Ni3P [Pm-3m], (110) surface, no spin by DFT (PBE) -> work function 4.91 eV